First-principles data

Calculations on Be2CsF8Ga (space group R-3m, rhombohedral) with r2SCAN shifted to the HSE06 gap yield a refractive index at 589 nm (across c) of 1.37 and a refractive index at 589 nm (along c) of 1.38. Calculations on AsKP2Zn4 (space group R-3m, rhombohedral) with r2SCAN shifted to the HSE06 gap yield a refractive index at 589 nm (across c) of 3.98 and a refractive index at 589 nm (along c) of 3.47.